Calculated properties

pristine (001) facet of m-HfO$_{2}$, surface Hf atom (bonded to 6 O, and to F of the adsorbate; 1.1 Å below the adsorbate-free surface's top heavy atom) beside intact adsorbed SiF4, adsorbate coverage of 0.95 per nm² by r2SCAN ΔSCF on r2SCAN+rVV10 geometries (remark: its lab check passed, but had no case like this; the surface is metastable, as it has a lower form; at best metastable, as a reacted form is lower; a bond of the surface opens; less sure for a transition metal in a compound) -> Hf 4f7/2 chemical shift referenced to the substrate's own Hf 4f7/2 line 0.29 eV, Hf 4f7/2 CLS in the initial-state approximation, relative to the substrate peak 0.08 eV, relaxation contribution to the Hf 4f7/2 chemical shift with respect to the substrate peak 0.21 eV